1. amorphous In-Ga-Zn oxide (In:Ga:Zn = 5:1:6), In atom (bonded to 6 O; to 5 O without the defect; 3.66 Å from the defect) at an O vacancy (charge 0; the missing O was bonded to 4 Zn; nearest metals Zn at 1.5 Å, Zn at 1.6 Å, Zn at 1.7 Å, Zn at 2.9 Å and Zn at 3.2 Å): r2SCAN (remark: such values missed their lab check, which had only other elements; a learned potential made the glass) quadrupole coupling constant C_Q of ¹¹⁵In 285 MHz, quadrupolar asymmetry parameter ηQ 0.64